formula & symmetry & theory & formation energy per atom [eV atom⁻¹] \\
\hline
CuSiAsS & R3m & PET-OMAD-S (machine-learned potential) & -0.30 \\